Compound  Space group  Method  Mean density of states in a window of roughly ±0.2 eV centred on EF [states/eV per atom]  ⟨vF⟩ [10⁵ m/s]
CrB-type CaSi  Cmcm  revPBE+D3(BJ)  0.415  3.938